| Formula | Symmetry | experiment | Functional | Isotropic Migdal–Eliashberg critical temperature [K] |
|---|---|---|---|---|
| Dy2Hg3 | P21/m | - | isotropic Eliashberg theory in r2SCAN | 0.3 |
| alpha-zirconium monosilicide | - | - | isotropic Eliashberg theory in r2SCAN | 0.0 |
| NbRhP | Pnma | superconducting temperature = 4.08 K (C37 (Co2Si type)) | isotropic Eliashberg theory in PBEsol | 7.6 |
| Sc2AsSe | P63/mmc | - | isotropic Eliashberg theory in r2SCAN | 0.0 |